First-principles data

Formula & System & Functional & Remark & Equilibrium defect charge at E$_F$ − E$_V$ = 0, referenced to the 4H-SiC valence band [e] & Stable charge state at the CBM of 4H-SiC [e] \\
\hline
near-interface V_O–H complex for SiO$_2$ on polar-face 4H-SiC & 0.7 Å into the amorphous SiO$_2$ from interface 2, the C face (000-1) of 4H-SiC against SiO$_2$ & DFT-r2SCAN & one site in one model; shallow levels aren't counted & 1 & -1 \\
interstitial oxygen close to the interface of Al$_2$O$_3$ with the (0001) face of 4H-SiC & 5.2 Å past interface 2 into amorphous Al$_2$O$_3$ on the 4H-SiC(000-1) C face, bonds to 2 Al when charged 0, to 3 Al when charged -2 & HISS & one site in one model; shallow levels aren't counted; the defect moves or rebonds away from this site; its depth differs with its charge & 0.00 & -2 \\